Simulation summary

We ran HSE06@PBE on InGa7P5As3 (Cm, #8) (ε_[010] = +1%, uniaxial) (remark: doubtful: the k-mesh, or the interpolation on it, may be too coarse) and found that its calculated smallest direct gap is 1.494 eV.
When tetragonal rutile SnO2 (+1.5% shear deformation between [100] and [001]) is calculated with PBE, the calculated smallest direct gap is 0.680 eV. Experimentally, unstrained SnO2 (tetragonal, P42/mnm) has a band gap of 3.6 eV.